r2SCAN run on niobium(III) nitride (NbN) [P-6m2], Cl at a vacancy trap on the N sublattice, 6 Nb and 8 N around the chlorine atom finished: lowest of the three local vibrational mode energies of Cl (host atoms fixed) = 52 meV, Cl vibrational energy ħω (middle of three modes, frozen host lattice) = 52 meV, highest vibrational mode energy ħω of Cl (host atoms fixed) = 54 meV
r2SCAN run on Ti2AlC [P63/mmc], Cl migration by the interstitial mechanism, at the highest saddle for diffusion in three dimensions, Cl next to 3 Ti and 3 Al, host C displaced off the lattice sites finished: lower vibrational energy ħω of Cl perpendicular to the migration path (host atoms fixed) = 50 meV, upper local-mode energy ħω_⊥ of chlorine transverse to the path (frozen host) = 50 meV
r2SCAN run on NbC [Fm-3m], Cl trapped at a vacancy of C, Cl next to 6 Nb and 12 C finished: lowest of the three local vibrational mode energies of Cl (host atoms fixed) = 38 meV, Cl vibrational energy ħω (middle of three modes, frozen host lattice) = 38 meV, highest vibrational mode energy ħω of Cl (host atoms fixed) = 38 meV
r2SCAN run on hafnium metal (Hf) [P63/mmc], Cl in an interstitial position, ground-state configuration, Cl adjacent to 6 Hf finished: lowest of the three local vibrational mode energies of Cl (host atoms fixed) = 42 meV, Cl vibrational energy ħω (middle of three modes, frozen host lattice) = 42 meV, highest vibrational mode energy ħω of Cl (host atoms fixed) = 44 meV